Computed values

crystal, system, method, remark, result
wet-etch reaction in which aqueous OH⁻ breaks the Si-Si bond of silicon modeled as a SiH2F-SiH3 cluster, "3 added explicit waters, c(etchant) = 1 mol/L, along the associative path", LC-ωPBE-D3(BJ)/SMD//B3LYP-D4, "this method missed its lab check; the change with temperature is unreliable; rough, as its top isn't a saddle", "log10 k (Eyring, per bond, k in s⁻¹, 80 °C, 1 M etchant) 6.7"
"splitting of Zn(OH)(H2O)2-OIn(OH)2(H2O) at the Zn-O linkage by aqueous HCl etchant (cluster model for IGZO, ITO and other In, Ga, Zn or Sn oxides)", "reactants plus 3 explicit H2O, preformed etchant complex conc. 1 M, incoming group attaches to the metal first", PBE0-D3(BJ)/SMD//B3LYP-D4, "this method missed its lab check; the change with temperature is unreliable; the metal has fewer neighbors than in many solids, so may react far more easily than its film; the metal may hold too few waters; ωB97M-V's barriers on metals are below measured ones; forms with a further bridge, which can be much lower, were left out", log10 of the Eyring rate constant per bond (s⁻¹) at 80 °C and 1 M preassociated etchant 6.1
the aqueous cleavage of the Si-O bond of Si(CH3)(OH)2-OH (a cluster model of a low-k organosilicate) by water (helped by H3PO4), "3 further explicit waters, etchant at 1 mol/L, associative path", r²SCAN-D4/SMD//B3LYP-D4, this method missed its lab check; the change with temperature is unreliable, "log10 k (Eyring, per bond, k in s⁻¹, 80 °C, 1 M etchant) 0.3; log10 k (Eyring, per bond, k in s⁻¹, 160 °C, 1 M etchant) 0.8"
aqueous oxidation of the Si-As bond of SiF3-AsH2 (a cluster model of arsenic-doped silicon) by HO2⁻, "microsolvated by 3 additional H2O, c(etchant) = 1 mol/L, oxidation in multiple steps", r²SCAN-D4/SMD//B3LYP-D4, this method missed its lab check; the change with temperature is unreliable, "log10 k (Eyring, per bond, k in s⁻¹, 80 °C, 1 M etchant) 8.2"
the aqueous cleavage of the P-O bond of PO(OH)2-OSi(OH)3 (a cluster model of phosphosilicate glass) by HF, "3 further explicit waters, etchant at 1 mol/L, associative path", LC-ωPBE-D3(BJ)/SMD//B3LYP-D4, this method missed its lab check, "log10 k (Eyring, per bond, k in s⁻¹, 25 °C, 1 M etchant) -8.8"
the aqueous cleavage of the In-N bond of InCl2(H2O)-NHIn(OH)2(H2O) (a cluster model of InN) by acid hydrolysis with H3O⁺, "3 further explicit waters, etchant at 1 mol/L, hydrolysis", ωB97M-V/C-PCM//B3LYP-D4, "this method missed its lab check; the change with temperature is unreliable; the metal has fewer neighbors than in many solids, so may react far more easily than its film; the metal may hold too few waters; ωB97M-V's barriers on metals are below measured ones; forms with a further bridge, which can be much lower, were left out", "log10 k (Eyring, per bond, k in s⁻¹, 80 °C, 1 M etchant) 1.6; log10 k (Eyring, per bond, k in s⁻¹, 160 °C, 1 M etchant) 3.6"
the aqueous cleavage of the Hf-O bond of Hf(OH)3-OHf(OH)3 (a cluster model of HfO2) by water, "4 further explicit waters, in pure water, hydrolysis", LC-ωPBE-D3(BJ)/SMD//B3LYP-D4, "this method missed its lab check; the change with temperature is unreliable; the metal has fewer neighbors than in many solids, so may react far more easily than its film; the metal may hold too few waters; ωB97M-V's barriers on metals are below measured ones; forms with a further bridge, which can be much lower, were left out", log10 of the pseudo-first-order Eyring rate constant per bond in s⁻¹ at 80 °C in pure water 3.9; log10 of the pseudo-first-order Eyring rate constant per bond in s⁻¹ at 160 °C in pure water 5.5
Si-C bond cleavage of the Si(OH)3-CF3 cluster by F⁻ in aqueous solution (pristine or plasma-exposed low-k film model), "3 added explicit waters, c(etchant) = 1 mol/L, along the associative path", LC-ωPBE-D3(BJ)/SMD//B3LYP-D4, this method missed its lab check; the change with temperature is unreliable, "log10 k (Eyring, per bond, k in s⁻¹, 80 °C, 1 M etchant) 1.0"
"Si-Si back-bond oxidation of edge SiH(OH)-Si on an H-saturated Si10 cluster mimicking a (100) silicon face, by H2O2 and NH3 in water", "3 extra waters included explicitly, relative to the preassociated etchant at 1 M, multistep oxidation path", ωB97M-V/C-PCM//B3LYP-D4, this method missed its lab check; the change with temperature is unreliable, log10 of the Eyring rate constant per bond (s⁻¹) at 80 °C and 1 M preassociated etchant 2.8
aqueous cleavage of the Si-N bond of SiH3-NHSiH3 (a cluster model of hydrogen-rich nitride or polysilazane) by F⁻, "3 added explicit waters, c(etchant) = 1 mol/L, along the associative path", LC-ωPBE-D3(BJ)/SMD//B3LYP-D4, "this method missed its lab check; the change with temperature is unreliable; rough, as its top isn't a saddle; ωB97M-V's Si-N barriers are far below those from measured etch rates", "log10 k (Eyring, per bond, k in s⁻¹, 80 °C, 1 M etchant) -1.2"
reaction of the H2PO4⁻ anion with In(OH)2(H2O)–OIn(OH)2(H2O) (model compound for In2O3) that cleaves the In–O linkage in water, "with 3 extra explicit water molecules and 1 M etchant, route where the new group first attaches to the metal", LC-ωPBE-D3(BJ)/SMD//B3LYP-D4, "this method missed its lab check; the change with temperature is unreliable; the metal has fewer neighbors than in many solids, so may react far more easily than its film; the metal may hold too few waters; ωB97M-V's barriers on metals are below measured ones; forms with a further bridge, which can be much lower, were left out", "log10 k (Eyring, per bond, k in s⁻¹, 80 °C, 1 M etchant) 6.3"
"SiH2(GeH3)-H cluster modelling SiGe, with its Si-H bond oxidized by CH3C(O)OOH + HF in aqueous solution", "3 extra waters included explicitly, relative to the preassociated etchant at 1 M, multistep oxidation path", ωB97M-V/C-PCM//B3LYP-D4, this method missed its lab check; the change with temperature is unreliable, log10 of the Eyring rate constant per bond (s⁻¹) at 80 °C and 1 M preassociated etchant -10.2